amorphous mixed oxide of indium, gallium and zinc in the atomic proportions 10:1:1, In atom (bonded to 5 O at 2.05 to 2.28 Å), defect-free, melt-quenched sample 5 by LAK on r2SCAN geometries (remark: such values missed their lab check, which had only other elements; a learned potential made the glass) → C_Q(¹¹⁵In) 157 MHz